{"compound": "SiMe2Cl2 adsorbed on amorphous HfO2 with 6.7 OH per nm²", "system": "non-dissociative adsorption, θ = 0.84 nm⁻²", "method": "ωB97M-V//r²SCAN+rVV10", "remark": "not checked against measurements; one small patch, and a learned potential made the glass; at best metastable, as a reacted form is lower in r2SCAN+rVV10; a bond of the surface opens", "ΔE_ads (negative means binding) [eV]": -1.10}
{"compound": "AlMe2Cl adsorbed on fluorinated α-Al2O3(0001), with 15.3 bridging F per nm²", "system": "coverage 0.73 per nm², intact", "method": "RPA@PBEsol//r²SCAN+rVV10", "remark": "not checked against measurements; counts from the monomer, though the vapour can be largely dimers", "ΔE_ads (negative means binding) [eV]": -0.25}